DFT results

## L12 Ni3Ge [No. 221]
PET-OMAD-S (machine-learned potential) results
remark: without LO-TO splitting
highest zone-center phonon: 293 cm-1

## cubic TaPb2BiO6 [No. 225]
PBEsol results
remark: without LO-TO splitting
highest zone-center phonon: 821 cm-1

## cubic AlPt3 [No. 221], lattice fixed to that of Pt3In
CHGNet 0.3.0 (machine-learned potential) results
remark: without LO-TO splitting
highest zone-center phonon: 190 cm-1

## Zn2SSe [P3m1], +1.5% biaxial strain in the (0001) plane
LDA results
remark: without LO-TO splitting
highest zone-center phonon: 309 cm-1